DFT results

According to r2SCAN+rVV10, RuO4 adsorbed on a full inhibitor layer of bis(dimethylamino)dimethylsilane (bound by SiMe2(NMe2)2 → SiC6H17N2* + ½ H2; 1.9 per nm²), less one molecule per cell, on clean ruthenium (0001) surface (1.57 nm² supercell) has a shortest distance from the molecule's O to the surface's Ru of 1.95 Å, a height of the precursor's Ru above the undisturbed layer's top heavy atom of -2.0 Å and a net Bader charge of the adsorbed molecule of -1.58 e.